Calculated properties

| Compound | Symmetry | System | Functional | Remark | Result |
|---|---|---|---|---|---|
| TaWSeTe3 | P3m1, no. 156 | - | vdW-DF | - | N(E) within ~0.2 eV of EF 0.617 states/eV per atom |
| ordered Sn3P0.5As1.5 | R-3m, no. 166 | under an applied pressure of 0.5 GPa | r²SCAN | doubtful | N(E) within ~0.2 eV of EF 0.260 states/eV per atom |
| VMoN2 | P4/mmm, no. 123 | at the lattice parameters of NbVN2 | r²SCAN | doubtful | N(E) within ~0.2 eV of EF 0.560 states/eV per atom; Fermi velocity averaged over the Fermi surface 4.054 10⁵ m/s; spin polarisation near the Fermi level -6.20 %; highest spin magnetic moment among all atomic sites 1.549 μB |
| Fe4Co3 | R3 | at 5 GPa | GGA-PBE | - | N(E) within ~0.2 eV of EF 1.032 states/eV per atom; spin polarisation near the Fermi level -50.86 %; highest spin magnetic moment among all atomic sites 2.507 μB |
| Ti2ZrTaSi4 | Pmmm, no. 47 | - | r²SCAN | - | N(E) within ~0.2 eV of EF 0.510 states/eV per atom |
| VTiGe4 | F222, no. 22 | [100] axis strained uniaxially by +0.8% | GGA-PBE | - | N(E) within ~0.2 eV of EF 0.465 states/eV per atom; strain energy 0.490 meV/atom; uniaxial stress σ (positive in tension) 1.396 GPa |
| Pd2Cu3 | P4/mmm | +1.12% shear strain between [110] and [001] | GGA-PBE | doubtful | N(E) within ~0.2 eV of EF 0.415 states/eV per atom |
| CuW2Ti2 | Cm, no. 8 | [010] axis strained uniaxially by +2% | LAK | - | N(E) within ~0.2 eV of EF 0.864 states/eV per atom |
| Ta6C2N | P312, no. 149 | +1.5% (0001) biaxial strain | optB86b-vdW | - | N(E) within ~0.2 eV of EF 0.337 states/eV per atom |
| SbTe4 | P4/mcc, no. 124 | - | GGA-PBEsol | doubtful | N(E) within ~0.2 eV of EF 0.363 states/eV per atom |
| WNi | P4/mmm, no. 123 | at the lattice parameters of NiFe | WC | - | N(E) within ~0.2 eV of EF 0.813 states/eV per atom; Fermi velocity averaged over the Fermi surface 4.966 10⁵ m/s; highest spin magnetic moment among all atomic sites 0.000 μB |
| Al2NiTa | I-4m2, no. 119 | [110] axis strained uniaxially by +1% | rSCAN | - | N(E) within ~0.2 eV of EF 0.717 states/eV per atom; Fermi velocity averaged over the Fermi surface 3.350 10⁵ m/s |
| hafnium ditelluride | P-3m1, no. 164 | at the lattice parameters of PdTe2 | PBE+D3(BJ) | - | N(E) within ~0.2 eV of EF 0.406 states/eV per atom; Fermi velocity averaged over the Fermi surface 5.004 10⁵ m/s |
| Re2YSiC | Cmcm, no. 63 | [001] axis strained uniaxially by +1.5% | vdW-DF-cx | - | N(E) within ~0.2 eV of EF 0.474 states/eV per atom |
| AgTe2Se | I4/mmm, no. 139 | [001] axis strained uniaxially by -4.5% | GGA-PBEsol | doubtful | N(E) within ~0.2 eV of EF 0.477 states/eV per atom; strain energy 13.13 meV/atom |
| NbSrO3 | P4/mbm, no. 127 | uniaxial [001] strain of +1.6%, laterally clamped | r²SCAN | - | N(E) within ~0.2 eV of EF 0.254 states/eV per atom |